Simulation summary

formula & symmetry & case & theory & remark & surface energy γ [J/m^2] \\
\hline
cubic Ni2BeSi (211) surface & Fm-3m & without spin polarization & r²SCAN & - & 2.12 \\
Lu2AsTe & P63/mmc & (20-21) surface & r2SCAN+rVV10 & - & 1.17 \\
orthorhombic BaZnClF3 (010) surface & Cmc21 & - & r²SCAN & - & 0.32 \\
AgZn2AlSe4 & I-42m & (001) surface & r²SCAN & - & 0.46 \\
cubic HfSF (201) surface & P213 & - & r²SCAN & perhaps lowered by a distortion & 0.11 \\
Cs2Te2S & P21 & (011) surface & r2SCAN+rVV10 & - & 0.24 \\
RaTe & Fm-3m & (210) surface & r2SCAN+rVV10 & - & 0.52 \\
tetragonal Ta2VB2 (221) surface & P4/mbm & - & r²SCAN & - & 3.77 \\
tetragonal FePd4 (231) surface & I4/m & - & r²SCAN & - & 1.71 \\
hexagonal Li2Te (10-13) surface & P63/mmc & - & r2SCAN+rVV10 & perhaps lowered by a distortion & 0.37 \\
rhombohedral Sn3GeTe4 (21-31) surface & R3m & - & r2SCAN+rVV10 & - & 0.40 \\
orthorhombic CaDy2Ta2WN6 (010) surface & C2221 & - & r²SCAN & - & 2.07 \\